Calculated properties

r2SCAN+rVV10 with HSE06 band edges gives a P interstitial defect (P_{i}) in orthorhombic Sb2Se3 (remark: a lower state may be missing) a zero phonon line (hole capture at charge +2) of 0.83 eV.